Calculated properties

- Pb2 Se3 Te1 Zn2 [Fmm2]: DFT (LDA) V/N 29.3 Å³ per atom
- beta-MgPd₃ [Pm3̄m]: r2SCAN+rVV10 V/N 15.0 Å³ per atom
- Au1 Hg3 [Pm3̄n]: DFT-PBEsol V/N 20.9 Å³ per atom
- Ti4Si3Ge [Fmmm], +2.4% uniaxial strain along [001]: DFT (r2SCAN) V/N 15.0 Å³ per atom
- GaAlNAs [Pmm2], -3% uniaxial strain along [001]: PET-OMAD-S (machine-learned potential) V/N 15.9 Å³ per atom
- Ge2 Mo1 Si2 W1 [Cm], +2.4% biaxial strain parallel to (010): DFT-PBEsol V/N 14.6 Å³ per atom
- Cd1 Pb3 Te4 [Imma], -0.8% biaxial strain parallel to (100): DFT (LDA) V/N 30.3 Å³ per atom
- Ag9 In2 Sn1 [P2/m]: MACE-MPA-0 (machine-learned potential) V/N 19.2 Å³ per atom